Simulation summary

With r2SCAN shifted to the HSE06 gap, we obtain for Na$_{2}$O$_{2}$Pd in Cmc2$_{1}$ an index of refraction for a-polarized light (589 nm) of 2.20, a n$_{b}$(589 nm) of 2.03 and an index of refraction for c-polarized light (589 nm) of 1.96. Calculations on ordered Zr$_{0.5}$Ti$_{0.5}$S$_{2}$ in P2/m with r2SCAN+rVV10 shifted to the HSE06 gap yield an index of refraction for c-polarized light (589 nm) of 3.64, a n$_{b}$(589 nm) of 4.26 and an index of refraction for a-polarized light (589 nm) of 4.28.